formula	theory	remark	log10 k_des (s⁻¹) at 200 °C	log10 k_des (s⁻¹) at 300 °C	log10 k_des (s⁻¹) at 400 °C
Mo(CO)6 adsorbed on Mo(321)	detailed balance with unit sticking on r²SCAN+rVV10//rev-vdW-DF2	the same calculation in rev-vdW-DF2 missed its lab check on binding energies; some starts fell apart, so it may be short-lived	-44.5	-33.2	-25.3
atomic Cl adsorbed on Mo/Si-terminated tetragonal MoSi2(110)	detailed balance with unit sticking on RPBE//rev-vdW-DF2	the same calculation in rev-vdW-DF2 missed its lab check on binding energies	-20.3	-14.3	-10.1
cyclo-CH2CH2CH2CH2CHCH adsorbed on Ru(10-11)	detailed balance with unit sticking on r²SCAN+rVV10//rev-vdW-DF2	the same calculation in rev-vdW-DF2 missed its lab check on binding energies	-4.3	-0.5	2.1